Computed values

crystal; space group; functional; result
monoclinic FeCoPd₄; #12; r2SCAN meta-GGA; elastic constant (C46) -31.2 GPa
monoclinic C₁₂H₂₄Br₂CaN₆O₇; #5; r2SCAN+rVV10; "elastic constant (C44) 6.6 GPa; elastic constant (C55) 7.4 GPa; elastic constant (C66) 8.4 GPa; elastic constant (C15) -5.7 GPa; elastic constant (C25) -1.0 GPa; elastic constant (C35) -3.3 GPa"
CsSF5; P21/m; r2SCAN meta-GGA; elastic constant (C46) 1.0 GPa
orthorhombic VCoGe; #62; r2SCAN meta-GGA; "elastic constant (C11) 248 GPa; elastic constant (C12) 113 GPa; elastic constant (C13) 91.9 GPa; elastic constant (C22) 265 GPa; elastic constant (C23) 113 GPa; elastic constant (C33) 324 GPa"
monoclinic Mg₃MoN₄; #12; r2SCAN meta-GGA; elastic constant (C46) -3.5 GPa
triclinic BaLaZnNbO₆; #1; r2SCAN meta-GGA; "elastic constant (C11) 260 GPa; elastic constant (C12) 114 GPa; elastic constant (C13) 95.4 GPa; elastic constant (C22) 229 GPa; elastic constant (C23) 93.5 GPa; elastic constant (C33) 237 GPa"
C11H12AgBrN2; P-1; r2SCAN+rVV10; "elastic constant (C44) 8.4 GPa; elastic constant (C55) 3.6 GPa; elastic constant (C66) 5.7 GPa; elastic constant (C14) -0.1 GPa; elastic constant (C15) 2.0 GPa; elastic constant (C16) 0.3 GPa"
monoclinic Ag₂SeO₃; #14; r2SCAN meta-GGA; "elastic constant (C44) 13.3 GPa; elastic constant (C55) 5.7 GPa; elastic constant (C66) 9.7 GPa; elastic constant (C15) -2.1 GPa; elastic constant (C25) 0.5 GPa; elastic constant (C35) -0.5 GPa"